Simulation summary

Within DFT (r2SCAN), the (110) surface of B2 ZrPd [Pm-3m, No. 221] (top layer ZrPd, then ZrPd) is found to have a work function of 3.7 eV. Within hybrid DFT (HSE06), the (10-2) surface of F9 Mo1 O1 Sb1 [P21/c, No. 14] (top layer F, then F, from the bulk band edges) is found to have an ionization potential of 11.4 eV. Within r²SCAN+rVV10 with HSE06 band edges, the Sn_In defect in Ag1 In3 P2 Se2 [P-4m2, No. 115] (site 1d at 0 0 0.5, in the growth that favours it most) is found to have a formation energy with Fermi level in mid gap of 0.43 eV. The Ni_Zr defect in Ca1 O8 Te1 Zr2 [Cmmm, No. 65] was studied in r²SCAN with HSE06 band edges, where its unpaired electrons (charge +2) equals 0.00, its unpaired electrons (charge 0) equals 0.00, its unpaired electrons (charge -1) equals 1, its unpaired electrons (charge -2) equals 2 and its unpaired electrons (charge -4) equals 2. Within r²SCAN with HSE06 band edges, Al on Hf's site in Hf3ZrO8 [P1] (site 1a at 0 0 0, in the growth that favours it most) (remark: further charges may be stable) is found to have a formation energy with Fermi level in mid gap of 0.98 eV. Within r²SCAN with HSE06 band edges, the As_Al defect in Al7 B1 N8 [Cm, No. 8] (site 4b at 0.34 0.24 0.17) (remark: further charges may be stable) is found to have a zero phonon line (hole capture at charge 0) of 2.89 eV, a relaxation energy (hole capture at charge 0) of 0.97 eV, a mean phonon energy (hole capture at charge 0) of 76 meV, a lower bound on the Huang Rhys factor (hole capture at charge 0) of 12.9, a classical barrier to nonradiative capture (hole capture at charge 0) of 0.95 eV and an emission peak if radiative (hole capture at charge 0) of 1.92 eV. The Vac_S defect in Cu3 S1 Te3 V1 [R3m, No. 160] was studied in r²SCAN with HSE06 band edges, where its unpaired electrons (charge +1) equals 1 and its unpaired electrons (charge 0) equals 0.00. Within DFT (r2SCAN), a dilute Ge solute in Ti5Si3 [P63/mcm] (remark: it replaces Si; with a chemical potential of -2.13 eV for the replaced atom) is found to have a heat of solution from its element of -1.98 eV.